DFT results

When Ca substituting for Cu in T′-La2CuO4 [I4/mmm] (1 in 5) is calculated with r2SCAN (remark: doubtful: a missing or small moment may come from starting with too little spin, or none), the near-Fermi-level density of states (DOS, window half-width ≈ 0.4 eV) is 0.079 states/eV per atom. We ran PBEsol on ordered Si0.5Ge0.125Sn0.375 [P3m1] and found that its near-Fermi-level density of states (DOS, window half-width ≈ 0.4 eV) is 0.061 states/eV per atom. When a neutral Pt vacancy in SrPt2Zn4 [P42/mnm] (28-atom cell) is calculated with r2SCAN, the near-Fermi-level density of states (DOS, window half-width ≈ 0.4 eV) is 0.296 states/eV per atom. We ran OFR2 on the Pd(Pt) defect in CaLaPt4 [F-43m] (substituted fraction x = 1/16) and found that its near-Fermi-level density of states (DOS, window half-width ≈ 0.4 eV) is 0.585 states/eV per atom. When Fe substituting for Ni in Ni2Zn3Ge [Fd-3m] (1 in 8) is calculated with r2SCAN, the near-Fermi-level density of states (DOS, window half-width ≈ 0.4 eV) is 0.332 states/eV per atom, the electron spin polarization in an energy window around EF is -12.04 % and the largest single-site spin moment (m_max) is 2.266 Bohr magnetons. We ran HSE06 on V3WZr2 [R-3m] and found that its near-Fermi-level density of states (DOS, window half-width ≈ 0.4 eV) is 0.990 states/eV per atom, its Hill-averaged shear modulus GH is 32.75 GPa, its VRH-averaged elastic modulus E is 92.48 GPa, its stiffness matrix element C11 is 228.2 GPa, its stiffness matrix element C12 is 144.5 GPa and its stiffness matrix element C13 is 137.2 GPa. We ran r2SCAN+rVV10 on the Ga(Sc)^{0} defect in CuGa2Sc2 [P4/mbm] (30-site supercell) and found that its near-Fermi-level density of states (DOS, window half-width ≈ 0.4 eV) is 0.566 states/eV per atom. We ran HSE06 on a neutral As vacancy in Mo2AsS2 [P-1] (30-atom cell) and found that its near-Fermi-level density of states (DOS, window half-width ≈ 0.4 eV) is 0.229 states/eV per atom. When Cu13Pd3 [Amm2] is calculated with r2SCAN, the near-Fermi-level density of states (DOS, window half-width ≈ 0.4 eV) is 0.290 states/eV per atom. We ran HSE06 on the V(Y)^{0} defect (site 3 of 3) in HfN6Y5 [C2/m] (36-site supercell) and found that its near-Fermi-level density of states (DOS, window half-width ≈ 0.4 eV) is 0.002 states/eV per atom. We ran rVV10 on the Te(Zr) defect in Se3Zr [P21/m] (substituted fraction x = 1/8) and found that its near-Fermi-level density of states (DOS, window half-width ≈ 0.4 eV) is 0.154 states/eV per atom. We ran r2SCAN on the Pb(In) defect in Al2CIn [P63/mmc] (substituted fraction x = 1/8) and found that its near-Fermi-level density of states (DOS, window half-width ≈ 0.4 eV) is 0.148 states/eV per atom. We ran HSEsol on the Sc(Nb) defect in 1T-NbSe2 (with 25% scandium) and found that its near-Fermi-level density of states (DOS, window half-width ≈ 0.4 eV) is 0.315 states/eV per atom. When CSi9Sn2 [P3m1] is calculated with LDA, the near-Fermi-level density of states (DOS, window half-width ≈ 0.4 eV) is 0.163 states/eV per atom. We ran PBEsol on the K(Sr) defect in Cu2O3Sr [Cmmm] (substituted fraction x = 1/9) and found that its near-Fermi-level density of states (DOS, window half-width ≈ 0.4 eV) is 0.300 states/eV per atom. When InCu3O2 [Pccm] is calculated with vdW-DF, the near-Fermi-level density of states (DOS, window half-width ≈ 0.4 eV) is 0.145 states/eV per atom.